DFT results

[PBEsol on HSE06 geometries] o-HfO2 (Pca21), La_Hf–Ta_Hf, charge +1, spin 1/2, about C1 symmetry, nucleus: Hf with 7 O at 2.00 to 2.32 Å, 2.08 Å from the atom with the most spin (remark: a lower, rearranged state exists; the electron may be partly the host's own): spin density integrated over the atom's Voronoi cell = -0.007 electrons
[HSE06] beta-SiC, Al_Si–B_Si, 3C polytype, charge -1, spin 1/2, about Cs symmetry, nucleus: Si with 4 C at 1.88 to 1.90 Å, 1.89 Å from the atom with the most spin, mean of 2 alike: spin density integrated over the atom's Voronoi cell = 0.005 electrons, l = 0 projected spin population in the atom's PAW sphere = -0.002 electrons, p-orbital spin population in the atom's PAW sphere = -0.004 electrons, d-orbital spin population in the atom's PAW sphere = 0.008 electrons